{"formula": "orthorhombic In6Cd2Sr2O12Te", "sg": "Fmm2", "xc": "DFT-PBEsol", "arithmetic mean of the Voigt and Reuss shear moduli [GPa]": 8.31, "Young's modulus (Voigt–Reuss–Hill average) [GPa]": 23.87, "highest Γ-point phonon frequency of the simulation cell [cm-1]": 638.5, "Poisson's ratio (Voigt–Reuss–Hill average)": 0.436, "longitudinal acoustic velocity (polycrystalline average) [km s⁻¹]": 3.930, "transverse acoustic velocity vT in polycrystalline form [km s⁻¹]": 1.322}